crystal  space group  system  method  remark  average electron effective mass [m₀]
AlSc2N3  Immm  -  optB88-vdW  -  0.33
manganese sulfide  R-3m  (0001) biaxial strain, ε = +2.4%  DFT (LDA)  -  0.82
Ti2ZrGeO8  P2  -  DFT (LDA)  -  0.91
hafnium germanate  C2/m  -  DFT-r2SCAN  -  0.49
SnHf2S3Se3  -  2D slab  DFT-PBE  -  0.38
AlB5N6  P-62m  -  PBE+D3(BJ)  -  1.01
TiZrMgO5  Amm2  -  DFT-PBEsol  doubtful  2.83
ordered AsSbSe0.5Te2.5  Pm  -  DFT-PBE  -  0.25
Mg2HfGeO6  R3  -  DFT-PBE  -  0.45
antimony trisulfide  -  2D slab, in-plane εxx = εyy = +0.8%  revPBE+D3(BJ)  -  0.25
hydrogen  Cmmm  -  rSCAN  -  0.78
GaSc5N6  P2/m  -  RPBE  -  0.26
ordered Hf0.25Zr0.25Ti0.5O2  C222  uniaxial ε_[001] = +1.6%, ε⊥ = 0  DFT-PBEsol  -  0.77
ordered Zr0.5Ti0.5O2  Cm  (001) biaxial strain, ε = +1%  DFT-PBEsol  -  1.36
ordered Cd0.2Zn0.8S0.2Se0.8  R3m  -  DFT-PBE  -  0.09
KNaH4N2  Pm  at 1.5 GPa  PW91  -  0.42